With r2SCAN shifted to the HSE06 gap, we obtain for MgTiF6 (space group Fm-3m) a refractive index at long wavelengths of 1.47, an electronic permittivity of 2.17, a refractive index at 589 nm of 1.49, a Abbe number of 48, an onset of direct absorption at 1 per μm of 6.90 eV and a calculated onset above band gap of 0.04 eV.